Calculated properties

| crystal | system | functional | remark | vertical +1 → 0 trap level referenced to the VBM of 4H-SiC [eV] | energy gained by relaxing the defect in charge state 0 from the geometry of charge state +1 [eV] | ΔQ (+1/0) [amu^½ Å] |
|---|---|---|---|---|---|---|
| a C dangling bond (backed by three Si) near the interface of SiO2 on the polar faces of 4H-SiC (model 2) | 0.9 Å into the 4H-SiC from interface 2, the C face, (000-1), of 4H-SiC against SiO2 | HSE06 hybrid DFT | one site in one model; one charge is only metastable; this method failed its lab check | 0.17 | 0.42 | 1.0 |